DFT-r2SCAN gives an interstitial Ga atom in a-SiC:H with 42% H (in the 0 charge state, mean over the most stable site of each cell) (remark: the glass is a bond-switching model) a net spin magnetization of 1 μB.

DFT-HSE06 gives interstitially incorporated C close to where the SiO2 film meets the 4H-SiC(11-20) substrate (0.8 Å into the amorphous SiO2 from interface 1, bonded to 1 C + 1 O at charge +2, bonded to 1 C + 1 O + 1 Si at charge 0) (remark: one site in one model) a net spin moment of the cell at charge 0 of 0.00 μB, a nearest-neighbour distance of the C atom (C–O), q = 0 of 1.204 angstrom and an IAO charge of the C atom, charge state 0 of 0.10 e.

HSE06+D3(BJ) predicts that an O dangling bond (backed by three Hf) near the interface of amorphous HfO2 on monolayer WS2 (1.5 Å into the amorphous HfO2 from interface 2) (remark: one site in one model) has a net spin moment of the cell at charge 0 of 1 μB, a nearest-neighbour distance of the O atom (O–Hf), q = 0 of 2.245 angstrom, an IAO charge of the O atom, charge state 0 of -0.62 e and a largest atomic Hirshfeld spin population, on O, charge state 0 of 0.58 μB.

DFT-HSE06 predicts that an O vacancy near the interface of amorphous HfO2 on amorphous In3GaZn2O8 (4.3 Å into the amorphous HfO2 from interface 2, at a site bonded to 3 Hf) (remark: one site in one model) has a net spin moment of the cell at charge +2 of 0.00 μB and a minimum Hf–Hf distance across the vacancy (q = +2) of 3.77 angstrom.